{"compound": "Pb₂GdSbO₆", "space_group": "C2/m", "method": "DFT (r2SCAN)", "cell volume per atom [Å^3/atom]": 14.6}
{"compound": "Mg₅Pd₆Ga", "space_group": "Immm", "method": "DFT (r2SCAN)", "cell volume per atom [Å^3/atom]": 15.4}
{"compound": "Mn₂FeRh", "space_group": "I-4m2", "method": "DFT (r2SCAN)", "cell volume per atom [Å^3/atom]": 13.5}
{"compound": "Sc₂V₂Ge₂N", "space_group": "I4/mmm", "method": "DFT (r2SCAN)", "cell volume per atom [Å^3/atom]": 15.8}
{"compound": "NaLiCr₂Se₄", "space_group": "Imma", "method": "DFT (r2SCAN)", "cell volume per atom [Å^3/atom]": 19.5}
{"compound": "Sc4Ni2PdAu", "space_group": "R-3m", "method": "DFT (r2SCAN)", "cell volume per atom [Å^3/atom]": 17.2}
{"compound": "YFeAl₂", "space_group": "Cmcm", "method": "DFT (r2SCAN)", "cell volume per atom [Å^3/atom]": 18.4}
{"compound": "Gd3FeAlS7", "space_group": "P63", "method": "DFT (r2SCAN)", "cell volume per atom [Å^3/atom]": 20.9}
{"compound": "CsAg2SnCl8", "space_group": "P-1", "method": "r2SCAN+rVV10", "cell volume per atom [Å^3/atom]": 28.0}
{"compound": "SrScZn₂", "space_group": "P4/mmm", "method": "DFT (r2SCAN)", "cell volume per atom [Å^3/atom]": 23.1}
{"compound": "BaLaAgTeS₂", "space_group": "Cmcm", "method": "r2SCAN+rVV10", "cell volume per atom [Å^3/atom]": 30.3}
{"compound": "SrInGa", "space_group": "C2/m", "method": "DFT (r2SCAN)", "cell volume per atom [Å^3/atom]": 26.6}
{"compound": "MgSc₂Br₆", "space_group": "C2/m", "method": "r2SCAN+rVV10", "cell volume per atom [Å^3/atom]": 26.6}
{"compound": "BaRh₂In", "space_group": "R-3m", "method": "DFT (r2SCAN)", "cell volume per atom [Å^3/atom]": 25.9}
{"compound": "ordered IrSn₀.₅Si₀.₅", "space_group": "Pmmn", "method": "DFT (r2SCAN)", "cell volume per atom [Å^3/atom]": 16.8}
{"compound": "KAgZrTeSeS", "space_group": "P2₁/m", "method": "r2SCAN+rVV10", "cell volume per atom [Å^3/atom]": 26.0}
{"compound": "ScMgZr", "space_group": "P4/nmm", "method": "DFT (r2SCAN)", "cell volume per atom [Å^3/atom]": 23.4}
{"compound": "Hg₅Re₂O₁₀", "space_group": "P2₁/c", "method": "r2SCAN+rVV10", "cell volume per atom [Å^3/atom]": 17.1}
{"compound": "Sc5Ru4Cu", "space_group": "P4/mmm", "method": "DFT (r2SCAN)", "cell volume per atom [Å^3/atom]": 16.4}
{"compound": "ErIrGe", "space_group": "Pnma", "method": "DFT (r2SCAN)", "cell volume per atom [Å^3/atom]": 18.2}
{"compound": "Ti2MoMn", "space_group": "P4/mmm", "method": "DFT (r2SCAN)", "cell volume per atom [Å^3/atom]": 15.7}
{"compound": "TiCoIr₂", "space_group": "P4/mmm", "method": "DFT (r2SCAN)", "cell volume per atom [Å^3/atom]": 13.5}
{"compound": "Cu12Zn5Ga2", "space_group": "C2/m", "method": "DFT (r2SCAN)", "cell volume per atom [Å^3/atom]": 12.6}
{"compound": "Sr₂Ni₅Ga₄", "space_group": "Fmmm", "method": "DFT (r2SCAN)", "cell volume per atom [Å^3/atom]": 17.1}
{"compound": "RaSbO₂I", "space_group": "Cmcm", "method": "r2SCAN+rVV10", "cell volume per atom [Å^3/atom]": 25.7}
{"compound": "LaCoCuAl₅", "space_group": "Imm2", "method": "DFT (r2SCAN)", "cell volume per atom [Å^3/atom]": 17.2}
{"compound": "BaSr₅Au₆", "space_group": "Cmmm", "method": "DFT (r2SCAN)", "cell volume per atom [Å^3/atom]": 28.3}
{"compound": "Sr₃NbAs₄", "space_group": "Pnma", "method": "r2SCAN+rVV10", "cell volume per atom [Å^3/atom]": 27.9}
{"compound": "Hf2Zr2C3", "space_group": "C2/m", "method": "DFT (r2SCAN)", "cell volume per atom [Å^3/atom]": 14.7}
{"compound": "Ca₂Cu₄Zn₃Al", "space_group": "P-4m2", "method": "DFT (r2SCAN)", "cell volume per atom [Å^3/atom]": 17.3}
{"compound": "TaW₂Se₄S₂", "space_group": "R3m", "method": "r2SCAN+rVV10", "cell volume per atom [Å^3/atom]": 20.2}
{"compound": "Sr₃YIn₄", "space_group": "P4/mmm", "method": "DFT (r2SCAN)", "cell volume per atom [Å^3/atom]": 31.5}